Calculated properties

compound & space group & case & functional & remark & result \\
\hline
NbIr3 & Pm-3m & +2.25% biaxial strain in the (001) plane, other dimensions held & DFT (PBEsol) & - & calculated band gap Eg 0.0 eV \\
Hf₂MnRh & P4/mmm, no. 123 & - & DFT-LDA & - & enthalpy of formation -0.7 eV per atom \\
O₈SnTi₃ & Immm, no. 71 & - & r2SCAN meta-GGA & - & mean high-frequency relative permittivity 6.091; orientationally averaged refractive index in the long-wavelength limit 2.468 \\
Ti5MoAl2C4 & P3m1 & - & DFT (PBEsol) & - & elastic tensor component C33 324.1 GPa; elastic tensor component C44 141.4 GPa; Voigt-Reuss-Hill Poisson ratio ν_VRH 0.190; longitudinal sound velocity vl (polycrystalline) 8.627 km/s; speed of sound (shear waves, polycrystal) 5.337 km/s; Debye temperature (elastic) 759.5 K \\
Cs₂H₆Pd & Fm3̄m, no. 225 & - & DFT-LDA & - & me* 1.02 m_e \\
Pd2Cl5F3 & Cm & - & DFT (PBEsol) & - & enthalpy of formation -0.7 eV per atom \\
AuC₂SnV₄ & P6̄m2, no. 187 & - & r2SCAN meta-GGA & - & calculated band gap Eg 0.0 eV \\
CoO₂Pt & R3̄m, no. 166 & - & DFT-LDA & - & density of electronic states g(E) within roughly 0.2 eV on either side of the Fermi level 0.188 states/eV per atom; avg. Fermi velocity vF 5.809 10⁵ m/s \\
Hf₂LiN₃ & P3̄m1, no. 164 & - & DFT (PBEsol) & - & elastic tensor component C13 40.43 GPa; elastic tensor component C33 199.2 GPa; elastic tensor component C44 50.53 GPa; Voigt-Reuss-Hill Poisson ratio ν_VRH 0.242; longitudinal sound velocity vl (polycrystalline) 5.226 km/s; speed of sound (shear waves, polycrystal) 3.049 km/s \\
As₂BIn₄PSb₂ & Cm, no. 8 & - & r2SCAN+D3(BJ)-ATM & doubtful: the gap is so narrow that the bands may be crossed or inverted & calculated Eg (direct) 0.111 eV \\
AgSn₂ & Fm3̄m, no. 225 & ε_biax = +1.6% in the (111) plane, all other strains zero & DFT (PBEsol) & - & calculated band gap Eg 0.0 eV \\
CsNaZnO2 & C2/c & - & HSE06 hybrid DFT & - & calculated Eg (direct) 3.743 eV \\
FeTaTe₃ & P2₁/m, no. 11 & - & HSE12 & - & maximum site-projected spin moment 3.101 μB \\
TaZnGe2 & P4/mmm & - & PET-OMAD-S (machine-learned potential) & without LO-TO splitting & ω_max(Γ) 225 cm^-1 \\
CdHgLaSc & F4̄3m, no. 216 & - & DFT (PBEsol) & - & enthalpy of formation -0.4 eV per atom \\
Ca2CoNiN2 & Pmmm & - & r2SCAN meta-GGA & - & volume per atom 15 Å³ per atom \\